[LAK on r²SCAN geometries] non-crystalline Ga2O3, O atom (bonded to 3 Ga at 1.83 to 1.98 Å) (the higher in coupling of 2 such), defect-free, quenched sample 1 (remark: such values missed their lab check; a learned potential made the glass): ¹⁷O quadrupolar coupling constant C_Q = 5.63 MHz
[r²SCAN+rVV10 on rev-vdW-DF2 geometries] alpha-phase Al2O3 with a clean exposed (0001) plane, ordered monolayer of the amine C10H6F17N (R-NH2 → RNH2*, R = 1H,1H,2H,2H-perfluorodecyl), 2.04 molecules per nm², 2 per cell (remark: not checked against measurements): monolayer formation energy per molecule from the uncoated substrate and the vapor (negative values favorable) = -2.87 eV
[LAK + Boltzmann transport] Os2Al3-type Ru2Al3(110) roughened by a half-monolayer strip of its own atoms between two straight steps, steps about 14.3 Å apart, 124 Å² surface cell (remark: the same calculation in r2SCAN missed its lab check on pure metals): 1 − p, with p the Fuchs specularity parameter (0 for specular reflection) = 0.805, dρ/d(1/t) per surface in the thick-film limit, averaged over transport directions = 41.29 μΩ cm nm, thick-film resistivity increase times thickness per surface for current along [1-10], parallel to the steps = 16.50 μΩ cm nm, size-effect resistivity increase × thickness for one surface (thick film, J ∥ [001], J ⊥ steps) = 66.27 μΩ cm nm
[HSE06 + transition-state theory with r²SCAN prefactors] interstitial H in a non-crystalline In-Ga-Zn mixed oxide (In:Ga:Zn = 1:3:6 by moles of metal), 154-atom sample no. 2 (remark: a learned potential made the glass; the activation energy is too high, to judge by measurements): log10 of the defect diffusivity in cm²/s, charge +1, 100 °C = -18.1, log10 of the defect diffusivity in cm²/s, charge +1, 200 °C = -14.4, log10 of the defect diffusivity in cm²/s, charge +1, 300 °C = -12.0, log10 of the defect diffusivity in cm²/s, charge +1, 400 °C = -10.3
[RPBE//r²SCAN+rVV10] bare Si(100), with buckled dimers (p(2×2)), etch step (*Si)2(*SiBr)SiBr → (*Si)2SiBr2 + *Si (Br moving from its neighbour; once the site has reacted with 1 Br2), 1.18 nm² cell (remark: r2SCAN+rVV10 missed its lab check on barriers): reaction barrier = 1.74 eV
[CCSD(T)//PBE0-D3(BJ)] gas-phase reaction TaCl5(PH3) → TaCl5 + PH3 (remark: not checked against measurements): bond dissociation enthalpy, ΔH_298 = 61.2 kJ mol⁻¹
[r2SCAN meta-GGA] interstitial H in amorphous In-Zn oxide (In:Zn = 1:3), charge -1, as a hydroxyl whose O is bonded to Zn at 2.09 Å, In at 2.24 Å, In at 2.26 Å, with the next O 1.77 Å from H (remark: a learned potential made the glass; this method's wavenumbers just missed their lab check): harmonic wavenumber of the O–H stretching mode = 3446 cm^-1, d_O-H = 0.976 Å, net charge on H by Bader partitioning = 0.56 e
[r²SCAN+rVV10] a free-standing (001) film of 6 cation layers cut from polar orthorhombic (Pca21) HfO2, polar axis c, with 3 H2O taken up on each face per 26 Å² cell, faces named by its polarization as cut (remark: not checked against measurements; the film left that phase as it relaxed, and what it became depends on the search; some molecules are loosely bound and turn easily; sensitive to the arrangement of H; the k-mesh can miss a band edge): IP of the P+ surface = 6.33 eV, IP (P⁻ surface) = 7.61 eV, EA of the positively polarized surface = 1.69 eV, electron affinity of the negative polar surface = 2.97 eV, calculated bandgap energy (counting any surface states) = 4.64 eV
[PBEsol on rescaled r²SCAN geometries] nickel monosilicide (NiSi) [Pnma], bound F–vacancy pair, with the vacancy on the Ni site, (remark: not checked against measurements): base-10 logarithm of the number of vacancies per host atom needed to bind half of the fluorine atoms at 100 °C = -27.9, base-10 logarithm of the number of vacancies per host atom needed to bind half of the fluorine atoms at 400 °C = -15.6, base-10 logarithm of the number of vacancies per host atom needed to bind half of the fluorine atoms at 800 °C = -9.9
[r2SCAN meta-GGA] a-InGaZnO4 obtained at a quenching rate of 270 K ps⁻¹, O atom (bonded to 1 In and 2 Ga; 2.70 Å from the defect) at an O vacancy holding one H (charge -1; as H on metal; the missing O was bonded to 2 In and 1 Ga; nearest metals In at 1.8 Å, Ga at 2.1 Å, In at 2.4 Å, In at 3.5 Å and Ga at 3.5 Å) (remark: not checked against measurements; a learned potential made the glass; it may ionize in a larger cell; metals trap two of the electrons, and in HSE06 such forms are almost never as stable as charge +1; without the cell's charged background, about 0.2 eV higher per unit of positive charge; with the core hole its sign may differ): ΔE_B(O 1s, initial state) with respect to the pristine-film O average = 0.68 eV, initial-state chemical shift of the O 1s XPS binding energy from the same atom's defect-free value = -0.15 eV
[r2SCAN meta-GGA] interstitial hydrogen in amorphous indium zinc oxide (In:Zn = 2:1), charge -1, as a hydroxyl whose O is bonded to Zn at 2.08 Å, In at 2.17 Å, In at 2.32 Å, with the next O 2.53 Å from H (remark: a learned potential made the glass; this method's wavenumbers just missed their lab check): harmonic wavenumber of the O–H stretching mode = 3311 cm^-1, d_O-H = 0.981 Å, net charge on H by Bader partitioning = 0.48 e
[HISS] a Ga dangling bond (backed by two As and one O) near the interface of Al2O3 on Ga-terminated GaAs(001), 0.8 Å into the GaAs from interface 1, the upper cation-terminated (001) face of GaAs against Al2O3, total charge 0, reaction: Ga-H + HF → Ga-F + H2 (remark: one path at one site in one model; not checked against measurements): reaction energy referenced to isolated reactants, with the products fully separated = -1.27 eV
[transition-state theory on PBE0-D3(BJ) with Lindemann falloff] gas-phase reaction Si2Cl6 → SiCl4 + SiCl2 (remark: the same calculation in ωB97M-V missed its lab check on main-group rates): log₁₀ of the unimolecular rate constant k_uni (s⁻¹) at 300 °C in 100 Pa of N2 = -3.9
[RPBE ΔSCF on r²SCAN+rVV10 geometries] Mo(110)-(2×1) with 0.5 ML of O in threefold hollow sites, O atom (bonded to C, and to 2 Mo of the surface) of intact adsorbed MeCHO, coverage 0.89 per nm² (remark: not checked against measurements): core-level O 1s binding-energy shift (relative to O bonded to C in gaseous MeCHO, after adding the adsorbate-free surface's work function) = -2.34 eV
[r2SCAN meta-GGA] Sn at the coincidence interface of Mo(110) with Ti-terminated TiN(111), most stable site, one solute atom per 0.98 nm², matched at 14:13 surface cells, rotated by 0.8°, TiN strained by 0.2% and -2.7% (remark: an idealized interface, with no sites tried inside the TiN): nearest Ti neighbor distance of the Sn solute = 2.76 Å, nearest Mo neighbor distance of the Sn solute = 2.79 Å, nearest N neighbor distance of the Sn solute = 3.75 Å, Bader charge of the Sn solute = -0.64 e, local magnetic moment of the Sn solute from Hirshfeld analysis = 0.00 μB, volume of the Voronoi polyhedron around the Sn solute = 17.1 Å^3
[B2GP-PLYP-D3(BJ)//ωB97X-D3(BJ)] reaction GaH2F(g) → GaHF(g) + H(g) (remark: not checked against measurements): bond dissociation energy at 0 K = 3.27 eV